Simulation summary

compound & system & functional & remark & A_iso(¹⁹⁹Hg) [MHz] & anisotropic ¹⁹⁹Hg hyperfine constant b (A∥ = a + 2b) [MHz] \\
\hline
beta-Si₃N₄ & Hg replacing Si, charge +1, spin 3/2, about C1 symmetry, nucleus: Hg with 4 N at 2.04 to 2.15 Å, part of the defect, 2.13 Å from the atom with the most spin & PBEsol on HSE06 geometries & the ground state is unsure; the isotropic part lacks core polarization & -242 & 6.96 \\